cubic CaLi2In (Fm-3m) (in the unit cell of CaAu2In) was studied in HISS+SOC, where its electronic density of states near the Fermi level (within about 0.2 eV) equals 0.494 states/eV per atom and its average band velocity magnitude at EF equals 5.227 10⁵ m/s.
Within HSE06, cubic Ca3MgN (Pm-3m) is found to have an electronic density of states near the Fermi level (within about 0.2 eV) of 0.462 states/eV per atom.